First-principles data

Calculations on Ti2WOs3 (space group P-3m1, trigonal) with DFT (r2SCAN) yield a cell volume per atom of 14.8 A^3/atom.